Hf8N5 in P-4m2, C substituting for N (site 3 of 4), 1 in 10 | DFT-r2SCAN | N(E) within ~0.4 eV of EF 0.412 states/eV per atom
tantalum platinum silicide TaPtSi2 in Pmn21, #31, (100) surface, t_film = 3.5 Å | DFT-PBEsol | N(E) within ~0.2 eV of EF 0.852 states/eV per atom
tungsten molybdenum nitride W2MoN3 in P-6m2, #187, (11-20) surface, t_film = 7.1 Å | DFT-PBE | N(E) within ~0.2 eV of EF 0.562 states/eV per atom
Sc3GaBAl3N8 in Pm, #6 | DFT-PBEsol | formation energy per atom -1.25 eV atom⁻¹
ordered TiCl1.5Br1.5 in R3, #146 | r2SCAN+rVV10 | net spin moment 0.25 Bohr magnetons per atom
ZrO2 in Ccce, Nb substituting for Zr, under +2% of biaxial strain in the (110) plane, 1 in 8 | DFT-PBEsol | lattice parameter a 4.989 angstrom | lattice parameter b 5.174 angstrom | lattice parameter c 5.280 angstrom | avg. dopant–NN distance (4 neighbors) 2.005 angstrom | relative change in mean atomic volume -0.404 %
AlGa2N3 in Fmm2, sheet, 1 layer | r2SCAN+rVV10 | cleavage energy 0.49 J/m2
InGa2P3 in Cmc21, (110) surface, 7.8 Å film | DFT-PBE | IP 5.43 eV
Fe-Co-Pt-Ni compound FeCoPtNi9 in P3m1, #156 | PW91 | N(E) within ~0.4 eV of EF 1.254 states/eV per atom | electron spin polarization in an energy window around EF -62.73 % | largest single-site spin moment (m_max) 2.956 μB
rock-salt TiC in Fm-3m, (001) surface, 10.7 Å film | vdW-DF-C09 (remark: doubtful: it includes the strain energy of another functional's geometry) | surface energy 2.25 J/m2; vs observed: TiC (Fm-3m): mean surface energy 1.19 J/m² (polycrystal)
ordered Ba1.5Sr0.5S3 in Imm2, #44 | PBEsol+D3(BJ) | hole effective mass (harmonic mean over directions) 1.046 mₑ | maximum phonon frequency at Γ (simulation cell) 471.6 cm^-1
barium bismuth tantalum oxide Ba2BiTaO6 in C2/m, #12, (010) surface, t_film = 6.1 Å | MACE-MPA-0 (machine-learned potential) | surface energy 0.50 J/m2